DFT results

Compound  Symmetry  Theory  Density ρ [g/cc]  Average nearest-neighbour interatomic distance [Å]  a-axis length [Å]  Lattice constant c [Å]  Au-site bond length averaged over the 14 nearest neighbours [Å]
Ta2Au  P4/nmm  r2SCAN meta-GGA  17.49  2.827  3.358  9.409  3.021